SnSeTe (Pnma), Bi substituting for Sn, 1 in 8 / r²SCAN / average DOS within approximately ±0.4 eV of the Fermi level 0.246 states/eV per atom
BaSr2InO (P4/mmm), neutral O vacancy, 30-atom cell / r²SCAN / average DOS within approximately ±0.4 eV of the Fermi level 0.705 states/eV per atom
Cu₂PdSe₄ (Imma) / PBEsol / average DOS within approximately ±0.4 eV of the Fermi level 0.626 states/eV per atom
LaMgNi₂P₂ (P3̄m1), Zn dopant on a Mg site (Zn(Mg)), 1/4 substitution / r2SCAN+SOC / average DOS within approximately ±0.4 eV of the Fermi level 0.441 states/eV per atom
La2PtPdP2 (P-6m2), S substituting for P (next to 3 Pd), 1 in 8 / PBEsol / average DOS within approximately ±0.4 eV of the Fermi level 0.499 states/eV per atom
1T-titanium(IV) selenide / vdW-DF-cx / average DOS within approximately ±0.4 eV of the Fermi level 0.346 states/eV per atom
Ni₄RuTa (F4̄3m), Rh dopant on a Ru site (Rh(Ru)), 1/4 substitution / r²SCAN / average DOS within approximately ±0.4 eV of the Fermi level 1.017 states/eV per atom / electron spin polarization in an energy window around EF -22.87 % / net spin magnetic moment per cell 6.595 μ_B / largest on-site spin moment 0.590 μ_B
Al₃La₂Pd₄Zn (C222), neutral vacant La site (Va(La)), supercell of 30 atoms / HSE06 / average DOS within approximately ±0.4 eV of the Fermi level 0.529 states/eV per atom
Au₂InMg₃ (Pmc2₁) / r2SCAN+SOC / average DOS within approximately ±0.4 eV of the Fermi level 0.283 states/eV per atom
AlSc₃Zn₈ (R3m) / SG4 / average DOS within approximately ±0.4 eV of the Fermi level 0.666 states/eV per atom
Ir₃Ru₂Zn (P4/mmm), Mn dopant on a Ru site (Mn(Ru)), 25% Mn doping / LDA / average DOS within approximately ±0.4 eV of the Fermi level 0.818 states/eV per atom / electron spin polarization in an energy window around EF 6.73 % / net spin magnetic moment per cell 1.145 μ_B / largest on-site spin moment 1.592 μ_B
SbSrY (I4/mmm), P dopant on a Sb site (P(Sb)), 25% P doping / PBEsol / average DOS within approximately ±0.4 eV of the Fermi level 1.027 states/eV per atom
Ta4V2Si5 (C2/c), As substituting for Si (next to 3 Si, 5 Ta and 2 V), 1 in 20 / r²SCAN / average DOS within approximately ±0.4 eV of the Fermi level 0.526 states/eV per atom
CHfSZr (P6₃mc) / r²SCAN / average DOS within approximately ±0.4 eV of the Fermi level 0.212 states/eV per atom
Cr₂Mn₃V (P4/mmm), neutral vacant Mn site (Va(Mn)) (next to 4 Cr and 4 V), supercell of 24 atoms / PBEsol / average DOS within approximately ±0.4 eV of the Fermi level 1.232 states/eV per atom
niobium(IV) sulfide (NbS₂), P dopant on a S site (P(S)) in a sheet, 1/24 substitution / r²SCAN / average DOS within approximately ±0.4 eV of the Fermi level 0.344 states/eV per atom
GaPdRuZr (I4̄m2), neutral vacant Zr site (Va(Zr)), supercell of 32 atoms / HSE12 / average DOS within approximately ±0.4 eV of the Fermi level 0.304 states/eV per atom
hexagonal zirconium(II) oxide (P6̄2m), Pt dopant on a Zr site (Pt(Zr)) (3-fold site), 5.56% Pt doping / PBEsol / average DOS within approximately ±0.4 eV of the Fermi level 0.207 states/eV per atom
Ge₆Ir₇Sc₄ (Im3̄m), Ga dopant on a Ge site (Ga(Ge)), 1/12 substitution / r²SCAN / average DOS within approximately ±0.4 eV of the Fermi level 0.390 states/eV per atom
Ag₃Al₄Ba₂Sn (C222), In dopant on an Al site (In(Al)) (site 3 of 3), 1/12 substitution / r2SCAN+SOC / average DOS within approximately ±0.4 eV of the Fermi level 0.488 states/eV per atom
PtTa₂Te₆ (P1̄) / vdW-DF-C09 / average DOS within approximately ±0.4 eV of the Fermi level 0.516 states/eV per atom
La3Ir2 (R-3) / TASK / average DOS within approximately ±0.4 eV of the Fermi level 0.721 states/eV per atom
NbPtSi (Pnma), Co substituting for Pt, 25% Co / LDA / average DOS within approximately ±0.4 eV of the Fermi level 0.575 states/eV per atom
Ir₃Rh (P4/mmm), neutral Ir-on-Rh antisite defect (Ir(Rh)), supercell of 32 atoms / r²SCAN / average DOS within approximately ±0.4 eV of the Fermi level 0.962 states/eV per atom
Ti3InO (Cmcm), neutral Ti vacancy (15-fold site), 30-atom cell / vdW-DF2 / average DOS within approximately ±0.4 eV of the Fermi level 0.715 states/eV per atom
Au₂Ca₂Ga₂Mg₃Zn (C2) / r2SCAN+SOC / average DOS within approximately ±0.4 eV of the Fermi level 0.375 states/eV per atom
TaW₇ (Pm3̄), Hf dopant on a Ta site (Hf(Ta)), 1/8 substitution / r2SCAN+SOC (remark: doubtful) / average DOS within approximately ±0.4 eV of the Fermi level 0.489 states/eV per atom
CuRu₃Ti₄ (Pmmm), Ta dopant on a Ti site (Ta(Ti)) (next to 4 Cu and 4 Ru), 1/16 substitution / HSE06 / average DOS within approximately ±0.4 eV of the Fermi level 0.391 states/eV per atom
Pt₅S₄Se₅Te (P3m1), neutral Se-on-S antisite defect (Se(S)) (site 2 of 4), supercell of 45 atoms / optB88-vdW / average DOS within approximately ±0.4 eV of the Fermi level 0.269 states/eV per atom
ordered Ta₀.₇₅Nb₀.₂₅B (Pm3̄m) / PBEsol / average DOS within approximately ±0.4 eV of the Fermi level 0.205 states/eV per atom / Voigt–Reuss–Hill shear modulus 172.3 GPa / Young's modulus E in the Hill approximation 424.7 GPa / E_mix (ref. TaB and NbB, both Fm3̄m) -1.325 meV/atom / Poisson's ratio (Voigt–Reuss–Hill average) 0.232 / longitudinal wave velocity of the polycrystalline aggregate 6.458 km s⁻¹
N₅Sc₆ (C2/m) / vdW-DF3-opt2 / average DOS within approximately ±0.4 eV of the Fermi level 0.238 states/eV per atom
Cu₆Ge₂Y (P4/mmm), neutral vacant Cu site (Va(Cu)) (6-fold site), supercell of 36 atoms / HSE06 / average DOS within approximately ±0.4 eV of the Fermi level 0.262 states/eV per atom